an isolated pair of neutral Mg and V atoms, lowest electronic state found, head-on collision, by centre-of-mass energy by scalar-relativistic LDA (remark: not checked against measurements) => turning-point distance for a collision energy of 1 eV 1.961 angstrom, turning-point distance for a collision energy of 3 eV 1.745 angstrom, turning-point distance for a collision energy of 10 eV 1.441 angstrom, turning-point distance for a collision energy of 30 eV 1.169 angstrom, turning-point distance for a collision energy of 100 eV 0.892 angstrom, turning-point distance for a collision energy of 300 eV 0.627 angstrom
Cl–I pair (neutral atoms, isolated), energies in the center-of-mass system, collision at zero impact parameter, lowest state found by scalar-relativistic Hartree-Fock (remark: not checked against measurements) => turning-point distance for a collision energy of 1 eV 1.958 angstrom, turning-point distance for a collision energy of 3 eV 1.849 angstrom, turning-point distance for a collision energy of 10 eV 1.658 angstrom, turning-point distance for a collision energy of 30 eV 1.432 angstrom, turning-point distance for a collision energy of 100 eV 1.139 angstrom, turning-point distance for a collision energy of 300 eV 0.851 angstrom
As–Ta pair (neutral atoms, isolated), energies in the center-of-mass system, collision at zero impact parameter, lowest state found by scalar-relativistic Hartree-Fock (remark: not checked against measurements; lacks spin-orbit coupling, which matters here) => turning-point distance for a collision energy of 1 eV 1.990 angstrom, turning-point distance for a collision energy of 3 eV 1.871 angstrom, turning-point distance for a collision energy of 10 eV 1.673 angstrom, turning-point distance for a collision energy of 30 eV 1.428 angstrom, turning-point distance for a collision energy of 100 eV 1.146 angstrom
an isolated pair of neutral B and Zn atoms, lowest electronic state found, head-on collision, by centre-of-mass energy by scalar-relativistic Hartree-Fock (remark: not checked against measurements) => turning-point distance for a collision energy of 1 eV 1.767 angstrom, turning-point distance for a collision energy of 3 eV 1.542 angstrom, turning-point distance for a collision energy of 10 eV 1.250 angstrom, turning-point distance for a collision energy of 30 eV 0.970 angstrom, turning-point distance for a collision energy of 100 eV 0.705 angstrom, turning-point distance for a collision energy of 300 eV 0.517 angstrom
an isolated pair of neutral S and Xe atoms, lowest electronic state found, head-on collision, by centre-of-mass energy by scalar-relativistic MP2 (remark: not checked against measurements) => turning-point distance for a collision energy of 1 eV 2.193 angstrom, turning-point distance for a collision energy of 3 eV 1.941 angstrom, turning-point distance for a collision energy of 10 eV 1.688 angstrom, turning-point distance for a collision energy of 30 eV 1.438 angstrom, turning-point distance for a collision energy of 100 eV 1.136 angstrom, turning-point distance for a collision energy of 300 eV 0.845 angstrom
Li–Ca pair (neutral atoms, isolated), energies in the center-of-mass system, collision at zero impact parameter, lowest state found by scalar-relativistic r²SCAN (remark: not checked against measurements) => turning-point distance for a collision energy of 1000 eV 0.248 angstrom, turning-point distance for a collision energy of 3000 eV 0.1319 angstrom
Na–Lu pair (neutral atoms, isolated), energies in the center-of-mass system, collision at zero impact parameter, lowest state found by scalar-relativistic CCSD(T) (remark: not checked against measurements) => turning-point distance for a collision energy of 1 eV 2.399 angstrom, turning-point distance for a collision energy of 3 eV 1.996 angstrom, turning-point distance for a collision energy of 10 eV 1.600 angstrom, turning-point distance for a collision energy of 30 eV 1.290 angstrom, turning-point distance for a collision energy of 100 eV 0.975 angstrom, turning-point distance for a collision energy of 300 eV 0.731 angstrom
Fe–Ir pair (neutral atoms, isolated), energies in the center-of-mass system, collision at zero impact parameter, lowest state found by scalar-relativistic r²SCAN (remark: not checked against measurements) => turning-point distance for a collision energy of 300 eV 0.853 angstrom, turning-point distance for a collision energy of 1000 eV 0.645 angstrom, turning-point distance for a collision energy of 3000 eV 0.4691 angstrom
O–Au pair (neutral atoms, isolated), energies in the center-of-mass system, collision at zero impact parameter, lowest state found by scalar-relativistic PBE0 (remark: not checked against measurements) => turning-point distance for a collision energy of 1000 eV 0.4939 angstrom, turning-point distance for a collision energy of 3000 eV 0.3337 angstrom
Tc–In pair (neutral atoms, isolated), energies in the center-of-mass system, collision at zero impact parameter, lowest state found by scalar-relativistic CCSD(T) (remark: not checked against measurements) => turning-point distance for a collision energy of 1 eV 2.089 angstrom, turning-point distance for a collision energy of 3 eV 1.961 angstrom, turning-point distance for a collision energy of 10 eV 1.748 angstrom, turning-point distance for a collision energy of 30 eV 1.498 angstrom, turning-point distance for a collision energy of 100 eV 1.200 angstrom, turning-point distance for a collision energy of 300 eV 0.940 angstrom
homonuclear pair of neutral sodium atoms in isolation, energies in the center-of-mass system, collision at zero impact parameter, lowest state found by scalar-relativistic Hartree-Fock (remark: not checked against measurements) => turning-point distance for a collision energy of 1000 eV 0.328 angstrom, turning-point distance for a collision energy of 3000 eV 0.1956 angstrom
Fe–Ba pair (neutral atoms, isolated), energies in the center-of-mass system, collision at zero impact parameter, lowest state found by scalar-relativistic CCSD(T) (remark: not checked against measurements) => turning-point distance for a collision energy of 10 eV 1.573 angstrom, turning-point distance for a collision energy of 30 eV 1.339 angstrom, turning-point distance for a collision energy of 100 eV 1.082 angstrom, turning-point distance for a collision energy of 300 eV 0.860 angstrom, turning-point distance for a collision energy of 1000 eV 0.625 angstrom, turning-point distance for a collision energy of 3000 eV 0.4492 angstrom
V–Ba pair (neutral atoms, isolated), energies in the center-of-mass system, collision at zero impact parameter, lowest state found by scalar-relativistic Hartree-Fock (remark: not checked against measurements) => turning-point distance for a collision energy of 3 eV 2.238 angstrom, turning-point distance for a collision energy of 10 eV 1.794 angstrom, turning-point distance for a collision energy of 30 eV 1.469 angstrom, turning-point distance for a collision energy of 100 eV 1.143 angstrom, turning-point distance for a collision energy of 300 eV 0.878 angstrom, turning-point distance for a collision energy of 1000 eV 0.617 angstrom
an isolated pair of neutral La and Tl atoms, lowest electronic state found, head-on collision, by centre-of-mass energy by scalar-relativistic ωB97M-V (remark: not checked against measurements; lacks spin-orbit coupling, which matters here) => turning-point distance for a collision energy of 1 eV 2.364 angstrom, turning-point distance for a collision energy of 3 eV 2.187 angstrom, turning-point distance for a collision energy of 10 eV 1.924 angstrom, turning-point distance for a collision energy of 30 eV 1.638 angstrom, turning-point distance for a collision energy of 100 eV 1.313 angstrom
Mg–Ge pair (neutral atoms, isolated), energies in the center-of-mass system, collision at zero impact parameter, lowest state found by scalar-relativistic LDA (remark: not checked against measurements) => turning-point distance for a collision energy of 1 eV 1.880 angstrom, turning-point distance for a collision energy of 3 eV 1.739 angstrom, turning-point distance for a collision energy of 10 eV 1.483 angstrom, turning-point distance for a collision energy of 30 eV 1.180 angstrom, turning-point distance for a collision energy of 100 eV 0.892 angstrom, turning-point distance for a collision energy of 300 eV 0.677 angstrom
an isolated pair of neutral Zr and I atoms, lowest electronic state found, head-on collision, by centre-of-mass energy by scalar-relativistic MP2 (remark: not checked against measurements; less sure, as one determinant describes the pair poorly) => turning-point distance for a collision energy of 1 eV 2.050 angstrom, turning-point distance for a collision energy of 3 eV 1.969 angstrom, turning-point distance for a collision energy of 100 eV 1.254 angstrom
Ca–Bi pair (neutral atoms, isolated), energies in the center-of-mass system, collision at zero impact parameter, lowest state found by scalar-relativistic PBE0 (remark: not checked against measurements) => turning-point distance for a collision energy of 300 eV 0.903 angstrom, turning-point distance for a collision energy of 1000 eV 0.649 angstrom, turning-point distance for a collision energy of 3000 eV 0.4561 angstrom
an isolated pair of neutral Sr and Tc atoms, lowest electronic state found, head-on collision, by centre-of-mass energy by scalar-relativistic PBE0 (remark: not checked against measurements) => turning-point distance for a collision energy of 1000 eV 0.655 angstrom, turning-point distance for a collision energy of 3000 eV 0.4674 angstrom
an isolated pair of neutral He and Pb atoms, lowest electronic state found, head-on collision, by centre-of-mass energy by scalar-relativistic r²SCAN (remark: not checked against measurements; lacks spin-orbit coupling, which matters here) => turning-point distance for a collision energy of 1 eV 1.817 angstrom, turning-point distance for a collision energy of 3 eV 1.545 angstrom, turning-point distance for a collision energy of 10 eV 1.247 angstrom, turning-point distance for a collision energy of 30 eV 0.984 angstrom, turning-point distance for a collision energy of 100 eV 0.709 angstrom
Nb–Ru pair (neutral atoms, isolated), energies in the center-of-mass system, collision at zero impact parameter, lowest state found by scalar-relativistic LDA (remark: not checked against measurements) => turning-point distance for a collision energy of 1 eV 1.538 angstrom, turning-point distance for a collision energy of 3 eV 1.509 angstrom, turning-point distance for a collision energy of 10 eV 1.430 angstrom, turning-point distance for a collision energy of 30 eV 1.299 angstrom, turning-point distance for a collision energy of 100 eV 1.100 angstrom, turning-point distance for a collision energy of 300 eV 0.899 angstrom
Be–Na pair (neutral atoms, isolated), energies in the center-of-mass system, collision at zero impact parameter, lowest state found by scalar-relativistic CCSD(T) (remark: not checked against measurements) => turning-point distance for a collision energy of 1 eV 2.043 angstrom, turning-point distance for a collision energy of 3 eV 1.670 angstrom, turning-point distance for a collision energy of 10 eV 1.155 angstrom, turning-point distance for a collision energy of 30 eV 0.831 angstrom, turning-point distance for a collision energy of 100 eV 0.584 angstrom, turning-point distance for a collision energy of 300 eV 0.3892 angstrom
N–Ga pair (neutral atoms, isolated), energies in the center-of-mass system, collision at zero impact parameter, lowest state found by scalar-relativistic ωB97M-V (remark: not checked against measurements) => turning-point distance for a collision energy of 1000 eV 0.3796 angstrom, turning-point distance for a collision energy of 3000 eV 0.2354 angstrom
Sc–Ir pair (neutral atoms, isolated), energies in the center-of-mass system, collision at zero impact parameter, lowest state found by scalar-relativistic MP2 (remark: not checked against measurements; lacks spin-orbit coupling, which matters here) => turning-point distance for a collision energy of 30 eV 1.266 angstrom, turning-point distance for a collision energy of 100 eV 1.055 angstrom
Rh–Hg pair (neutral atoms, isolated), energies in the center-of-mass system, collision at zero impact parameter, lowest state found by scalar-relativistic MP2 (remark: not checked against measurements) => turning-point distance for a collision energy of 1 eV 2.094 angstrom, turning-point distance for a collision energy of 3 eV 1.970 angstrom, turning-point distance for a collision energy of 10 eV 1.757 angstrom, turning-point distance for a collision energy of 30 eV 1.522 angstrom, turning-point distance for a collision energy of 100 eV 1.244 angstrom
Sc–Ta pair (neutral atoms, isolated), energies in the center-of-mass system, collision at zero impact parameter, lowest state found by scalar-relativistic ωB97M-V (remark: not checked against measurements) => turning-point distance for a collision energy of 300 eV 0.839 angstrom, turning-point distance for a collision energy of 1000 eV 0.613 angstrom, turning-point distance for a collision energy of 3000 eV 0.438 angstrom
O–Rh pair (neutral atoms, isolated), energies in the center-of-mass system, collision at zero impact parameter, lowest state found by scalar-relativistic LDA (remark: not checked against measurements) => turning-point distance for a collision energy of 1 eV 1.280 angstrom, turning-point distance for a collision energy of 3 eV 1.247 angstrom, turning-point distance for a collision energy of 10 eV 1.160 angstrom, turning-point distance for a collision energy of 30 eV 1.019 angstrom, turning-point distance for a collision energy of 100 eV 0.822 angstrom, turning-point distance for a collision energy of 300 eV 0.640 angstrom
an isolated pair of neutral O and Pt atoms, lowest electronic state found, head-on collision, by centre-of-mass energy by scalar-relativistic Hartree-Fock (remark: not checked against measurements; lacks spin-orbit coupling, which matters here) => turning-point distance for a collision energy of 3 eV 1.431 angstrom, turning-point distance for a collision energy of 10 eV 1.284 angstrom, turning-point distance for a collision energy of 30 eV 1.111 angstrom, turning-point distance for a collision energy of 100 eV 0.888 angstrom
Rh–Sb pair (neutral atoms, isolated), energies in the center-of-mass system, collision at zero impact parameter, lowest state found by scalar-relativistic Hartree-Fock (remark: not checked against measurements) => turning-point distance for a collision energy of 3 eV 2.024 angstrom, turning-point distance for a collision energy of 10 eV 1.766 angstrom, turning-point distance for a collision energy of 30 eV 1.516 angstrom, turning-point distance for a collision energy of 100 eV 1.232 angstrom, turning-point distance for a collision energy of 300 eV 0.970 angstrom, turning-point distance for a collision energy of 1000 eV 0.714 angstrom
an isolated pair of neutral Se atoms, lowest electronic state found, head-on collision, by centre-of-mass energy by scalar-relativistic ωB97M-V (remark: not checked against measurements) => turning-point distance for a collision energy of 1000 eV 0.609 angstrom, turning-point distance for a collision energy of 3000 eV 0.4232 angstrom
homonuclear pair of neutral sulfur atoms in isolation, energies in the center-of-mass system, collision at zero impact parameter, lowest state found by scalar-relativistic Hartree-Fock (remark: not checked against measurements) => turning-point distance for a collision energy of 1 eV 1.547 angstrom, turning-point distance for a collision energy of 3 eV 1.486 angstrom, turning-point distance for a collision energy of 10 eV 1.356 angstrom, turning-point distance for a collision energy of 30 eV 1.180 angstrom, turning-point distance for a collision energy of 100 eV 0.926 angstrom, turning-point distance for a collision energy of 300 eV 0.654 angstrom
Sr–Ba pair (neutral atoms, isolated), energies in the center-of-mass system, collision at zero impact parameter, lowest state found by scalar-relativistic CCSD(T) (remark: not checked against measurements; less sure, as one determinant describes the pair poorly) => turning-point distance for a collision energy of 3 eV 2.551 angstrom
He–Na pair (neutral atoms, isolated), energies in the center-of-mass system, collision at zero impact parameter, lowest state found by scalar-relativistic r²SCAN (remark: not checked against measurements) => turning-point distance for a collision energy of 1 eV 1.581 angstrom, turning-point distance for a collision energy of 3 eV 1.291 angstrom, turning-point distance for a collision energy of 10 eV 1.008 angstrom, turning-point distance for a collision energy of 30 eV 0.754 angstrom, turning-point distance for a collision energy of 100 eV 0.454 angstrom, turning-point distance for a collision energy of 300 eV 0.2724 angstrom